[transition-state theory on rev-vdW-DF2 with r²SCAN+rVV10's prefactor] single V atom adsorbed on monolayer 1T-ZrS2 (remark: the same calculation in r2SCAN+rVV10 missed its lab check on barriers): hopping rate per path in the easiest direction at 25 °C = 1.2e-05 s⁻¹, hopping rate per path in the easiest direction at 100 °C = 0.041 s⁻¹, hopping rate per path in the easiest direction at 250 °C = 470 s⁻¹, hopping rate per path in the easiest direction at 400 °C = 83000 s⁻¹
[HSE06] 4H-SiC (space group P63mc), Pd on Si's site, 4H polytype, charge -1, spin 3/2, on the hexagonal site of Si, about C3v symmetry, nucleus: Si with 4 C at 1.83 to 1.90 Å, 3.09 Å from the atom with the most spin, mean of 6 alike: site spin magnetisation (Voronoi-cell integration) = 0.023 electrons, Np↑ − Np↓ in the atom's PAW sphere = -0.002 electrons, d-projected spin magnetization within the atom's PAW sphere = 0.011 electrons
[r²SCAN+rVV10 + harmonic transition-state theory on rescaled r²SCAN geometries and vibrations] WC (space group P-6m2), N migration by the interstitial mechanism, at rest N takes a site of C and pushes that atom out, in the fastest direction, nearly isotropic, under 1 bar of N2, as if the solution stayed dilute and no compound formed (remark: not checked against measurements; a lower path may have been missed): common logarithm of the permeability coefficient in atoms per metre per second at 100 °C = -66.7, common logarithm of the permeability coefficient in atoms per metre per second at 400 °C = -28.7, common logarithm of the permeability coefficient in atoms per metre per second at 800 °C = -11.0
[transition-state theory with Eckart tunneling on PW6B95-D3(BJ)//ωB97X-D3(BJ) (ωB97X-V for some structures)] gas-phase conversion of NiCl2 to Ni(SiCl3)Cl via silylation by SiHCl3 with release of HCl (remark: not checked against measurements; needs a change of spin, so may be far slower; another path, which needs no crossing of spins, may set the rate): log₁₀ k∞ at 100 °C (singlet PES, k∞ in cm³ molec⁻¹ s⁻¹) = -26.2, log₁₀ k∞ at 200 °C (singlet PES, k∞ in cm³ molec⁻¹ s⁻¹) = -23.5, log₁₀ k∞ at 300 °C (singlet PES, k∞ in cm³ molec⁻¹ s⁻¹) = -21.7, log₁₀ k∞ at 400 °C (singlet PES, k∞ in cm³ molec⁻¹ s⁻¹) = -20.5
[HSE06 on r²SCAN geometries] GaAs (space group F-43m), C on Ga's site at the As core of the perfect 60° dislocation, Burgers vector 1/2⟨110⟩, line along ⟨110⟩, glide plane (111), core structure: glide set, with a 5/7 ring and a single period, one defect per 16.0 Å of line (remark: not checked against measurements): most stable charge state at the dislocation core with the Fermi level at mid-gap = 1 e, stable q (bulk site, EF − EV = Eg/2) = 1 e, bulk defect level (+1/0) above Ev = 1.20 eV, bulk defect level (0/-1) above Ev = 1.21 eV
[LAK on r²SCAN geometries] La-substituted InGaZnO4 (R3m, 11.1% of the Ga sublattice, 1.4×10²¹ cm⁻³), crystal with Ga and Zn in separate layers, periodic array of neutral dopants, at the undoped r2SCAN lattice, no spin-orbit coupling (remark: the same calculation in HSE06 missed its lab check): computed change in the gap between the host-like VBM and CBM on doping = 0.134 eV
[r²SCAN with HSE06 band edges] alpha-quartz GeO2 (space group P3121), P at the O position (P(O)) (remark: this method missed its lab check): max. stable charge state q = 7 e
[r2SCAN] HfSiO4 (space group I41/amd), defect pair of F at the O position and a Si-on-Hf antisite defect (F(O)–Si(Hf)), charge 0, C1 symmetry: length of the defect's F-Si bond = 1.621 Å, net spin magnetic moment = 1 Bohr magnetons
[LDA on r²SCAN+rVV10 geometries] free-standing fluorite-type CeO2 (Fm-3m) nanosheet with (111) faces and 6 cation layers, 1×2 cell, bare, doped with 1 Hf for Ce per 102 Å² cell, dopants in the second cation layer (remark: not checked against measurements): solution energy (taking up monoclinic HfO2 and giving off fluorite CeO2) = 0.769 eV per Hf, dopant-induced shift in the vacuum-level step ΔE_vac (dopant side minus far side) = 0.00 eV
[PBEsol ΔSCF on r²SCAN+rVV10 geometries] hydroxylated monoclinic HfO2(001), with 7.6 bridging OH per nm², surface Hf atom (bonded to 6 O, and to O of the adsorbate; 1.2 Å below the adsorbate-free surface's top heavy atom) beside intact adsorbed N2O, coverage 0.95 per nm² (remark: its lab check passed, but had no case like this; its calibration, in a metal, may not carry over; less sure for a transition metal in a compound): Hf 4f7/2 core-level binding energy (CLBE, from the surface's pre-adsorption vacuum level, aligned to one measured peak) = 21.09 eV
[r2SCAN] amorphous oxide of In and Ga in the atomic ratio 1:5, O atom (bonded to 1 In and 2 Ga; 2.78 Å from the defect) at an O vacancy (charge 0; the missing O was bonded to 3 Ga; nearest metals Ga at 1.9 Å, Ga at 2.2 Å, Ga at 2.4 Å, Ga at 2.6 Å and Ga at 3.9 Å) (remark: not checked against measurements; a learned potential made the glass; with the core hole its sign may differ): O 1s XPS binding energy shift (initial-state approximation) referenced to the mean of all O sites in the defect-free film = -0.16 eV, O 1s binding energy shift in the initial-state approximation, relative to the same atom without the defect = -0.06 eV
[rev-vdW-DF2] MoOF4* dissociation to MoF4* + O* on O/Mo(110) with an initial coverage of 10.7 O atoms/nm², 1.12 nm² cell (remark: this method missed its lab check on clean surfaces' barriers; the layer rearranges into a higher form than its reference, and a lower one may exist; an adsorbed state may be short-lived; the layer has a lower arrangement that the search missed): activation energy (Ea) relative to the adsorbed reactant state = 0.84 eV
[HSE06 on r²SCAN geometries] underdense amorphous InGaZnO4 of density 4.75 g/cm³, O atom (bonded to 1 In, 1 Ga and 1 Zn; 3.29 Å from the defect) at an O vacancy (charge 0; the missing O was bonded to 2 In and 1 Ga; nearest metals In at 1.5 Å, Ga at 1.7 Å, Zn at 2.5 Å, In at 2.7 Å and Ga at 3.0 Å) (remark: such values missed their lab check; a learned potential made the glass; includes a lasting rearrangement of the glass): ¹⁷O quadrupolar coupling constant C_Q = 5.24 MHz
[r²SCAN+rVV10] α-quartz SiO2(0001) with Si–O–Si bridges closing the surface and no hydroxyls, C atom (bonded to 3 H and Al; one of 2 alike) of intact adsorbed AlMe2Cl, coverage 0.70 per nm²: shortest C–H bond length = 1.09 Å, longest C–H bond = 1.10 Å, C–Al bond length = 1.94 Å, vertical position with respect to the top non-H surface atom prior to adsorption = 2.6 Å
[ωB97M-V/C-PCM//B3LYP-D4] the aqueous cleavage of the Si-C bond of Si(OH)2-CH2 in the ring Si(OH)2CH2(SiH2CH2) (a cluster model of SiC or SiCO) by HF, 3 further explicit waters, etchant at 1 mol/L, associative path (remark: this method missed its lab check): G(reactant complex) − G(separated reactants) at 25 °C = 21.2 kJ mol⁻¹, Gibbs free energy difference ΔG at 25 °C of transition state 1 (Si-F formation accompanied by H transfer) with respect to the sum of the isolated reactants = 68.8 kJ mol⁻¹, relative Gibbs energy of the intermediate adduct (25 °C, separated reactants taken as zero) = 69.8 kJ mol⁻¹, TS2 free energy relative to the reactants at infinite separation (Si-C breaking, transfer of 2 H, T = 25 °C) = 108.1 kJ mol⁻¹, G(product complex) − G(separated reactants) at 25 °C = -167.5 kJ mol⁻¹
[rev-vdW-DF2//r²SCAN+rVV10] acetylacetone (enol) adsorbed on fluorinated bixbyite In2O3(111), with 10.1 F per nm², coverage 0.56 per nm², intact (remark: not checked against measurements; one of several forms of this termination): adsorbate binding energy Eb (more negative = stronger binding) = -1.18 eV
[LDA] Y:Hf0.5Zr0.5O2 in the antipolar Pbca phase, 12.5 cation% Y, with compensating V_O on 3.12% of O sites, clamped to the polar phase's (111) plane at 0% biaxial strain, in its own lowest orientation, one quasi-random Hf14Zr14Y4O62 cell (remark: not checked against measurements): minimum pseudocubic lattice parameter = 5.023 Å, middle pseudocubic lattice parameter = 5.086 Å, longest pseudocubic lattice parameter = 5.174 Å
[HSE06 on r²SCAN geometries] Ca-doped InP (F-43m, 6.25% of In sites substituted, 1.2×10²¹ cm⁻³), periodic array of neutral dopants, at the undoped r2SCAN+rVV10 lattice, no spin-orbit coupling (remark: this method missed its lab check): computed change in the gap between the host-like VBM and CBM on doping = 0.151 eV
[r²SCAN+rVV10] Ge4Se3S (space group P-1), W interstitial (W(i)), an ordered alloy (remark: this charge state isn't settled): Bader charge of the W atom in charge state 0 = 0.84 e
[PBEsol] polar orthorhombic (Pca21) Hf0.5Zr0.5O2 with Sr on 3.12% of the cation sites and Ta on 6.25% of the cation sites, stress-free, one quasi-random Zr15Hf14Ta2SrO64 cell (remark: not checked against measurements): unit-cell dimension a = 5.252 Å, lattice parameter b = 5.041 Å, cell parameter c = 5.067 Å
[r2SCAN] H at an interstitial site in amorphous In-Ga-Sn oxide (In:Ga:Sn = 1:1:1 at. ratio), mean over sites (remark: a learned potential made the glass; not checked against measurements): minimum activation energy for a single proton jump to another O, charge state +1 = 0.75 eV
[rev-vdW-DF2] bare (10-10) surface of GaN, ordered monolayer of the carboxylic acid C11H5F17O2 (R-COOH → RCOO* + H*, R = 1H,1H,2H,2H-perfluorodecyl, H* on a surface anion), 3.04 molecules per nm², 1 per cell: tail gauche bond count = 0 per cell, average number of bonds to the surface = 2 per molecule, average adsorbate–substrate bond length d(O–Ga) = 1.99 Å
[r²SCAN ΔSCF on r²SCAN+rVV10 geometries] bare β-Ga2O3(010), surface Ga atom (bonded to 3 O, and to C of the adsorbate; 0.1 Å above the adsorbate-free surface's top heavy atom; one of 2 alike) beside reacted AlMe3 (split into C2H6Al (on Ga and O) and CH3 (on Ga)), coverage 0.73 per nm² (remark: its lab check passed, but had no case like this; the surface is metastable, as it has a lower form; other products may be lower): Ga 2p3/2 CLS relative to the substrate component = -0.25 eV, initial-state contribution to the substrate-referenced gallium 2p3/2 binding-energy shift = -0.12 eV, Ga 2p3/2 core-level shift from the substrate line (final-state part only) = -0.13 eV
[r²SCAN+rVV10 with PBEsol's Born charges and ε∞] Hf-site-substituted SrHfO3 in the perovskite structure (4 Sn per 8 f.u.), one quasi-random cell, stress-free, space group P-1, pseudocubic axes a ≤ b ≤ c, single domain at 0 K and fixed strain (remark: not checked against measurements): large-signal εr (E ∥ a, ±1 MV/cm) = 20.5, induced polarization along the a axis at E = 1 MV/cm = 1.73 μC/cm2, ESD at 1 MV/cm along a = 0.86 J/cm³